{"compound": "NaSrAg2Te4", "space_group": "I4mm", "method": "r2SCAN+rVV10", "N(EF) [per eV per atom]": 0.20}
{"compound": "intermetallic ScHfCoRh", "space_group": "F-43m, No. 216", "method": "DFT (r2SCAN)", "N(EF) [per eV per atom]": 0.35}
{"compound": "intermetallic BaY₃Ir", "space_group": "P2₁/m, No. 11", "method": "DFT (r2SCAN)", "N(EF) [per eV per atom]": 0.82}
{"compound": "intermetallic WFe₅Ir₆", "space_group": "Immm, No. 71", "method": "DFT (r2SCAN)", "N(EF) [per eV per atom]": 0.61}
{"compound": "intermetallic Pd₂Au₃Sn₂", "space_group": "C2/m, No. 12", "method": "DFT (r2SCAN)", "N(EF) [per eV per atom]": 0.26}
{"compound": "tantalum sulfide Ta₆S", "space_group": "P-1, No. 2", "method": "DFT (r2SCAN)", "N(EF) [per eV per atom]": 0.50}
{"compound": "manganese zirconium chloride MnZr₆Cl₁₅", "space_group": "Im-3m, No. 229", "method": "r2SCAN+rVV10", "N(EF) [per eV per atom]": 0.048}
{"compound": "intermetallic CaAgIn", "space_group": "Pnma, No. 62", "method": "DFT (r2SCAN)", "N(EF) [per eV per atom]": 0.37}
{"compound": "B82-Zr2Al", "space_group": "P63/mmc", "method": "DFT (r2SCAN)", "N(EF) [per eV per atom]": 0.84}
{"compound": "magnesium platinum germanide Mg₂Pt₃Ge₂", "space_group": "R3m, No. 160", "method": "DFT (r2SCAN)", "N(EF) [per eV per atom]": 0.61}
{"compound": "BiGeS₅Sr₂", "space_group": "Cmc2₁, No. 36", "method": "r2SCAN+rVV10", "N(EF) [per eV per atom]": 0.039}
{"compound": "Y3Co2In3", "space_group": "C2/m", "method": "DFT (r2SCAN)", "N(EF) [per eV per atom]": 0.48}